With DFT-HSE06, we obtain for Be on B's site next to Be on B's site in h-BN (P63/mmc) (at the measured lattice, charge +1, spin 3/2, about C1 symmetry, nucleus: Be with 3 N at 1.54 to 1.58 Å, part of the defect, 1.58 Å from the atom with the most spin) a ⁹Be isotropic hyperfine interaction constant a of 2.24 MHz, an axial hyperfine constant (A∥ − a_iso)/2 of the ⁹Be nucleus of -0.57 MHz, an e²qQ/h (⁹Be) of 2.41 MHz, a quadrupole asymmetry parameter of 0.26, a spin-up minus spin-down electron count in the atom's Voronoi cell of 0.011 electrons and a PAW-sphere s spin population of the atom of -0.005 electrons. Calculations on the N-Be pair (N(C)–Be(Si)) in 4H-SiC (P63mc) (4H polytype, charge 0, spin 1/2, on the hexagonal site of C and the hexagonal site of Si, about Cs symmetry, nucleus: Be with 2 C at 1.81 to 1.82 Å and 1 N at 1.89 Å, part of the defect, 2.22 Å from the atom with the most spin) with PBEsol on HSE06 geometries yield a ⁹Be isotropic hyperfine interaction constant a of 0.96 MHz, an axial hyperfine constant (A∥ − a_iso)/2 of the ⁹Be nucleus of -1.18 MHz and a spin-up minus spin-down electron count in the atom's Voronoi cell of 0.055 electrons.